We ran PET-MAD, by classical dynamics on LaTaO4 [C2/c] (element: O, temperature: 1200, vacancies: 2) and found that its log10 of O's tracer diffusion coefficient (or its upper limit) at 1200 K with 2% of its sites empty, in dynamics under a universal potential is -6.60 cm²/s, its log10 of O's ionic conductivity (or its upper limit) at 1200 K with 2% of its sites empty, in dynamics under a universal potential is -1.33 S/cm and its activation energy of O's diffusion with 2% of its sites empty, in dynamics under a universal potential is 0.46 eV. We ran PET-MAD, by classical dynamics on Bi2MoO6 [No. 41] (element: O, temperature: 1200, vacancies: 2) (remark: an upper limit) and found that its log10 of O's tracer diffusion coefficient (or its upper limit) at 1200 K with 2% of its sites empty, in dynamics under a universal potential is -6.02 cm²/s and its log10 of O's ionic conductivity (or its upper limit) at 1200 K with 2% of its sites empty, in dynamics under a universal potential is -0.35 S/cm. We ran PET-OMat, by classical dynamics on Bi2UO6 [No. 164] (element: O, temperature: 1200, vacancies: 2) and found that its log10 of O's tracer diffusion coefficient (or its upper limit) at 1200 K with 2% of its sites empty, in dynamics under a universal potential is -5.35 cm²/s, its log10 of O's ionic conductivity (or its upper limit) at 1200 K with 2% of its sites empty, in dynamics under a universal potential is 0.61 S/cm and its activation energy of O's diffusion with 2% of its sites empty, in dynamics under a universal potential is 0.35 eV. When LaCoO3 [No. 11] (element: O, temperature: 1200, vacancies: 2) is calculated with PET-MAD, by classical dynamics (remark: perhaps an upper limit), the log10 of O's tracer diffusion coefficient (or its upper limit) at 1200 K with 2% of its sites empty, in dynamics under a universal potential is -6.53 cm²/s. When BaNiO2 [Cmcm] (element: O, temperature: 1200, vacancies: 2) is calculated with PET-MAD, by classical dynamics (remark: an upper limit), the log10 of O's tracer diffusion coefficient (or its upper limit) at 1200 K with 2% of its sites empty, in dynamics under a universal potential is -8.11 cm²/s and the log10 of O's ionic conductivity (or its upper limit) at 1200 K with 2% of its sites empty, in dynamics under a universal potential is -2.85 S/cm.